Compound  Space group  System  Method  Remark  Result
amorphous multicomponent oxide with In, Ga and Zn cations in a mole ratio of 4:1:1  -  O atom (bonded to 2 In and 1 Ga at 1.83 to 2.16 Å), defect-free, quenched sample 3  r2SCAN meta-GGA  such values missed their lab check; a learned potential made the glass  ¹⁷O C_Q 4.38 MHz; asymmetry ηQ of the quadrupole coupling tensor 0.48
organosilicate glass (SiCOH) with two methyl groups to three Si (modelled as Si27C18O45H54)  -  one N2 molecule, at one cell's bottleneck, centred 1.83 Å from the nearest atom of the undisturbed glass, closest contact N to H 2.52 Å  r2SCAN+rVV10  the glass is a bond-switching model; one of the path's saddles is unconfirmed, so the barrier may be too low; the top is approximate, as no saddle converged  jump distance 6.7 Å; maximum net displacement of a glass atom in the jump over the barrier 0.8 Å; saddle-point energy of that single hop relative to its higher-energy endpoint (lower-precision settings) 0.38 eV; energy barrier for that single jump from its lower-energy side at coarser settings 0.50 eV
gas-phase reaction CH3C(CH3)NC(CH3)O → CH3C(CH3)NH + CH2CO  -  -  RPBE//PBE0-D3(BJ)  not checked against measurements  ΔH_298K of reaction 88.8 kJ/mol
oxygen at the [1-10] tilt Σ11 (332) symmetric coincidence-site-lattice grain boundary in FCC Cu  -  one solute atom per 1.20 nm²  RPBE  only its sign in r2SCAN was checked against measurements  Rice-Wang ΔW_sep per solute, no solute migration to a better surface site after cleavage (< 0 embrittling) -0.96 eV
Si(111) surface with each topmost Si atom bonded to one F atom  -  etch step (*Si)3SiF + NH3(g) → (*Si)3Si(NH2) + HF(g) (NH3 replacing F), 1.15 nm² cell  r2SCAN+rVV10  -  change in outward dipole moment per cell after the reaction step and removal of any gaseous product, relative to the surface before the step 0.36 e Å
baddeleyite-type (P21/c) HfO₂ with 6.25% of O sites left empty and no charge compensation of the vacancies  -  stress-free, Hf32O60 cell  r2SCAN+rVV10  not checked against measurements  Hill average of the bulk modulus, KH 165 GPa; isotropic aggregate shear modulus, (GV + GR)/2 98 GPa
one Cu atom on free-standing monolayer 1H-MoS₂ with one S vacancy in the top face, under 6% biaxial tensile strain  -  where it lands from above, in a periodic sheet of 80 atoms  HSE06+rVV10 on r2SCAN+rVV10 geometries  -  energy of the highest occupied state referenced to the atom-side vacuum level -6.00 eV; energy of the lowest unoccupied state referenced to the atom-side vacuum level -5.22 eV
tetragonal TiBaO₃  P4mm, no. 99  Fe_Ba  HSE06 hybrid DFT  the perfect host is probably unstable at 0 K; this charge state isn't settled  nearest-neighbor Fe-O distance (charge state -2) 2.02 Å; Fe dopant offset from the lattice site at q = -2 1.16 Å
the aqueous cleavage of the B-O bond of B(OH)2-OSi(OH)3 (a cluster model of borosilicate glass) by HF2⁻ with NH4⁺  -  3 further explicit waters, etchant at 1 mol/L, its parts already together, associative path  LC-ωPBE-D3(BJ)/SMD//B3LYP-D4  this method missed its lab check  Gibbs free energy of the reactant complex relative to the separated reactants at 25 °C 18.3 kJ/mol; ΔG_TS1 relative to the sum of the isolated reactants (B–F bond making, T = 25 °C) 41.7 kJ/mol; Gibbs free energy of the first intermediate (adduct) relative to the separated reactants at 25 °C 14.9 kJ/mol; ΔG(TS2, 2 H transfers) vs. separated reactants at 25 °C 25.4 kJ/mol; relative Gibbs energy of the adduct INT2 (25 °C, separated reactants as zero) 25.2 kJ/mol; TS3 free energy vs. free reactants (B-O bond rupture, 25 °C) 45.4 kJ/mol
monoclinic (P21/c) ZrO2 with La on 3.12% of the cation sites and Cl on 1.56% of the anion sites  -  stress-free, one quasi-random Zr31LaO63Cl cell  r2SCAN+rVV10  -  ECN of La 6.0; mean La bond length 2.354 Å; ECN of Zr 6.7; mean Zr bond length 2.147 Å; ECN of O 3.4; mean O bond length 2.150 Å
Sn_W–V_S complex in free-standing monolayer 2H-WS₂  -  -  HSE06 hybrid DFT  a lower bound, as the guest's own compounds aren't counted; not checked against measurements  zero-charge defect formation energy, tungsten-rich growth conditions, α phase of tin as reference 6.15 eV; zero-charge defect formation energy, sulfur-rich growth conditions, α phase of tin as reference 4.78 eV
Al₀.₂₅Ga₀.₇₅N capped with Si₃N₄ on its polar surfaces  -  model's 8 N atoms bonded to two Si and one H in the amorphous Si3N4 in a stack  PBEsol on HSE06 geometries  atoms' shifts narrowly missed their lab check; one small model of the interface; includes this model's interface dipole  mean initial-state N 1s BE shift vs. the mean line inside the Al₀.₂₅Ga₀.₇₅N -0.43 eV; lower end of the range of initial-state N 1s binding energy shifts from the average line inside the Al₀.₂₅Ga₀.₇₅N -0.94 eV; maximum N 1s BE shift in the initial-state approximation, referenced to the mean BE inside the Al₀.₂₅Ga₀.₇₅N 0.01 eV
a-SiO₂ terminated by OH at an areal density of 4.1 nm⁻²  -  band of the O-H stretch of OH bonded to Si (one mode per cell) at the reacting site after the step O-H* + O-SiMe2(NMe2)* → (O)2SiMe2* + HNMe2 (earlier: SiMe2(NMe2)2 binds at O-H and loses NMe2 as HNMe2), 1.5 nm² cell  DFT (PBEsol)  such values missed their lab check in r2SCAN+rVV10; one small patch, and a learned potential made the glass; the product may have lower forms  harmonic vibrational wavenumber ν̃ 3706 cm-1
amorphous In-Ga-Zn oxide (In:Ga:Zn = 4:2:3)  -  O atom (bonded to 1 In and 2 Ga; 3.70 Å from the defect) at an O vacancy (charge +2; the missing O was bonded to 1 Ga and 2 Zn; nearest metals Zn at 2.0 Å, Ga at 2.1 Å, Zn at 2.3 Å, In at 3.5 Å and Ga at 3.6 Å)  LAK on r2SCAN geometries  such values missed their lab check; a learned potential made the glass  ¹⁷O C_Q 4.15 MHz
Ti  P63/mmc  Rh on Ti's site at the I2 stacking fault on (0001)  r2SCAN meta-GGA  not checked against measurements; this method probably overstates the magnetism  E_seg at the site nearest the fault plane, negative for binding -0.112 eV; minimum segregation energy among sites near the fault, negative if attractive -0.205 eV
hexagonal CdS  -  Ge_S  r2SCAN+rVV10  the spin is unsure  unpaired electron count at charge +4 0.0; unpaired electron count at charge +2 0.0; unpaired electron count at charge +1 3; unpaired electron count at charge 0 2; unpaired electron count at charge -1 1; μ_Ge in the PAW sphere at defect charge state q = +1 0.82 Bohr magnetons
CO/h-BN (single molecule, free-standing monolayer, vacancy of one N and its three neighbours, 6 rim atoms replaced by O)  -  -  transition-state theory on HSE06-D3(BJ) on r2SCAN+rVV10 geometries  not checked against measurements; rough, by a factor of ten or more; no tunnelling  base-10 logarithm of the membrane-crossing rate per opening in s⁻¹ from the gas phase at 1 bar and 25 °C -8.2; base-10 logarithm of the membrane-crossing rate per opening in s⁻¹ from the gas phase at 1 bar and 400 °C -1.0
gaseous CdI  -  name: cadmium monoiodide  PBE0-D3(BJ)//ωB97X-D3(BJ)  not checked against measurements  IP_vert 8.12 eV; adiabatic ionization energy 8.13 eV; adiabatic electron affinity EA_ad 2.34 eV
2V_Se (adjacent, on opposite sides of the layer) in free-standing monolayer 1T-SnSe₂  -  -  HSE06 hybrid DFT  depends on the cell's size; not checked against measurements  energy of formation when neutral, from solid selenium 1.82 eV; defect formation energy in the neutral charge state, Sn-rich limit 0.61 eV; defect formation energy in the neutral charge state, Se-rich limit 1.82 eV
aqueous [Ge(C6H6O7)(OH)2(H2O)]  -  trigonal bipyramidal, singlet, ligand bound by 1 alcohol O and 1 carboxyl O, protonated at carboxyl O ×2; ligand, in any protonation state: citrate  B3LYP-D4/C-PCM with no outer waters  -  O–H bond length of the H with the most positive partial charge 0.975 Å; vibrational zero-point energy 486.8 kJ/mol; CN of Ge 5
AlNi₈Lu₃  P6₃/mmc, no. 194  -  r2SCAN meta-GGA  -  cell length a 4.952 Å; c lattice constant 15.713 Å
AlSc  Pm-3m, no. 221  one F atom captured by the Sc monovacancy, F next to 2 Al and 3 Sc, including the vacancy's formation, F taken from HF with release of H2, removed Sc referred to the pure element  RPBE on rescaled r2SCAN geometries  not checked against measurements  solution energy E_sol excluding zero-point energy 0.93 eV; E_sol incl. r2SCAN ZPE 0.86 eV
Al  Fm-3m  free-standing 2.66 nm diameter [110] nanowire, 99 atoms per repeat, 300 K, current along the wire  PBEsol on rescaled r2SCAN geometries  not checked against measurements; the k-mesh may miscount a channel  ballistic conductance Gb with EF shifted by -0.2 eV 75.6 G₀; ballistic conductance Gb with EF shifted by -0.1 eV 74.6 G₀; ballistic conductance Gb with EF shifted by +0.1 eV 69.8 G₀; ballistic conductance Gb with EF shifted by +0.2 eV 69.5 G₀
H-saturated Ge(100)-(2×1) dimer surface, one H per dimer atom  -  reaction Ge-H* + WF6 → Ge-WF5* + HF (ligand exchange on a hydrogen-ended surface), 1.28 nm² cell  r2SCAN+rVV10  -  product-state bond length of the newly formed W–Ge bond 2.60 Å